DFT results

MACE-MPA-0 (machine-learned potential) gives VWMoMn (P4_2/mmc, #131) an arithmetic mean of the Voigt and Reuss shear moduli of 106.1 GPa, an aggregate Young's modulus Y (VRH) of 281.2 GPa, a single-crystal elastic constant C11 of 403.4 GPa, a single-crystal elastic constant C12 of 213.7 GPa, a single-crystal elastic constant C13 of 184.0 GPa and a single-crystal elastic constant C33 of 447.1 GPa.
PET-OMAD-S (machine-learned potential) predicts that Cu3InSnBi (R3) has an arithmetic mean of the Voigt and Reuss shear moduli of 2.84 GPa, an aggregate Young's modulus Y (VRH) of 8.42 GPa, a single-crystal elastic constant C11 of 77.46 GPa, a single-crystal elastic constant C12 of 75.61 GPa, a single-crystal elastic constant C13 of 68.05 GPa and a single-crystal elastic constant C33 of 120.1 GPa.
PET-OMat-S (machine-learned potential) gives HfTaGe (P4/nmm) an arithmetic mean of the Voigt and Reuss shear moduli of 63.55 GPa, an aggregate Young's modulus Y (VRH) of 167.9 GPa, a single-crystal elastic constant C11 of 202.1 GPa, a single-crystal elastic constant C12 of 176.9 GPa, a single-crystal elastic constant C13 of 81.25 GPa and a single-crystal elastic constant C33 of 326.4 GPa.
MACE-MPA-0 (machine-learned potential) gives Mn4PAs3 (Pm, #6) an arithmetic mean of the Voigt and Reuss shear moduli of 86.63 GPa, an aggregate Young's modulus Y (VRH) of 199.6 GPa, a Hill-averaged Poisson ratio of 0.152, a longitudinal acoustic velocity (polycrystalline average) of 5.412 km/s, a transverse elastic wave velocity in the polycrystal of 3.466 km/s and a Θ_D (elastic) of 473.9 K.
MACE-MPA-0 (machine-learned potential) gives V3Mn3Ge2 (Pmm2, #25) an arithmetic mean of the Voigt and Reuss shear moduli of 67.20 GPa, an aggregate Young's modulus Y (VRH) of 171.1 GPa, a Hill-averaged Poisson ratio of 0.273, a longitudinal acoustic velocity (polycrystalline average) of 5.337 km/s, a transverse elastic wave velocity in the polycrystal of 2.981 km/s and a Θ_D (elastic) of 423.4 K.
MACE-MPA-0 (machine-learned potential) gives LaMgAl4 (F-43m, #216) (remark: doubtful: the cell is unstable against strain in DFT) an arithmetic mean of the Voigt and Reuss shear moduli of 17.65 GPa, an aggregate Young's modulus Y (VRH) of 48.13 GPa, a single-crystal elastic constant C11 of 81.28 GPa, a single-crystal elastic constant C12 of 47.58 GPa, a single-crystal elastic constant C44 of 18.20 GPa and a Hill-averaged Poisson ratio of 0.364.
PET-OMat-S (machine-learned potential) gives MnRu3Ga4 (P4/mmm) (on the lattice of MnFe3Ga4) an arithmetic mean of the Voigt and Reuss shear moduli of 103.3 GPa, an aggregate Young's modulus Y (VRH) of 275.8 GPa, a single-crystal elastic constant C11 of 399.9 GPa, a single-crystal elastic constant C12 of 212.9 GPa, a single-crystal elastic constant C13 of 237.0 GPa and a single-crystal elastic constant C33 of 328.1 GPa.
PET-OMat-S (machine-learned potential) gives LiGaS2 (lithium thiogallate) (Amm2, #38) an arithmetic mean of the Voigt and Reuss shear moduli of 18.64 GPa, an aggregate Young's modulus Y (VRH) of 48.15 GPa, an ω_max(Γ) of the simulation cell of 534.0 cm-1, an energy difference ΔE with respect to the I-42d ordered configuration of 126.9 meV/atom, a Hill-averaged Poisson ratio of 0.292 and a longitudinal acoustic velocity (polycrystalline average) of 4.718 km/s.
HSE gives CaAg6Si2 (P4/mmm, #123) (remark: doubtful) an arithmetic mean of the Voigt and Reuss shear moduli of 31.55 GPa, an aggregate Young's modulus Y (VRH) of 83.94 GPa, a single-crystal elastic constant C12 of 52.29 GPa, a single-crystal elastic constant C33 of 119.9 GPa, a Hill-averaged Poisson ratio of 0.330 and a longitudinal acoustic velocity (polycrystalline average) of 4.114 km/s.
SevenNet-0 (machine-learned potential) predicts that CdAl4Sb4S (R3m) has an arithmetic mean of the Voigt and Reuss shear moduli of 16.78 GPa, an aggregate Young's modulus Y (VRH) of 45.08 GPa, a single-crystal elastic constant C11 of 71.79 GPa, a single-crystal elastic constant C12 of 36.31 GPa, a single-crystal elastic constant C13 of 34.55 GPa and a single-crystal elastic constant C33 of 77.81 GPa.
MACE-MPA-0 (machine-learned potential) predicts that PbGeSO6 (P312, #149) has an arithmetic mean of the Voigt and Reuss shear moduli of 55.71 GPa, an aggregate Young's modulus Y (VRH) of 144.2 GPa, a single-crystal elastic constant C11 of 256.5 GPa, a single-crystal elastic constant C12 of 110.1 GPa, a single-crystal elastic constant C13 of 49.89 GPa and a single-crystal elastic constant C33 of 165.3 GPa.
PET-MAD-S 1.6 (machine-learned potential) predicts that BeAg2PbS4 (I-42m, #121) has an arithmetic mean of the Voigt and Reuss shear moduli of 18.78 GPa, an aggregate Young's modulus Y (VRH) of 50.94 GPa, a single-crystal elastic constant C11 of 70.49 GPa, a single-crystal elastic constant C12 of 53.44 GPa, a single-crystal elastic constant C13 of 49.02 GPa and a single-crystal elastic constant C33 of 90.11 GPa.
SevenNet-0 (machine-learned potential) gives In6AlAs2Bi5 (Cm) an arithmetic mean of the Voigt and Reuss shear moduli of 10.60 GPa, an aggregate Young's modulus Y (VRH) of 28.80 GPa, a Hill-averaged Poisson ratio of 0.358, a longitudinal acoustic velocity (polycrystalline average) of 2.751 km/s, a transverse elastic wave velocity in the polycrystal of 1.294 km/s and a Θ_D (elastic) of 131.6 K.
MACE-MPA-0+D3(BJ) (machine-learned potential) predicts that NaLi2Rh3Te6 (R-3, #148) has an arithmetic mean of the Voigt and Reuss shear moduli of 26.06 GPa, an aggregate Young's modulus Y (VRH) of 68.84 GPa, a single-crystal elastic constant C11 of 110.4 GPa, a single-crystal elastic constant C12 of 58.69 GPa, a single-crystal elastic constant C13 of 49.29 GPa and a single-crystal elastic constant C33 of 67.09 GPa.
GGA-PBEsol predicts that Rb4CdZnSn2 (C2/m) has an arithmetic mean of the Voigt and Reuss shear moduli of 6.79 GPa, an aggregate Young's modulus Y (VRH) of 17.51 GPa, a Hill-averaged Poisson ratio of 0.290, a longitudinal acoustic velocity (polycrystalline average) of 2.386 km/s and a transverse elastic wave velocity in the polycrystal of 1.297 km/s.
SevenNet-0 (machine-learned potential) predicts that Ag2UO4 (I4/mmm, #139) has an arithmetic mean of the Voigt and Reuss shear moduli of 17.45 GPa, an aggregate Young's modulus Y (VRH) of 49.36 GPa, a single-crystal elastic constant C11 of 148.0 GPa, a single-crystal elastic constant C12 of 67.27 GPa, a single-crystal elastic constant C13 of 74.62 GPa and a single-crystal elastic constant C33 of 132.3 GPa.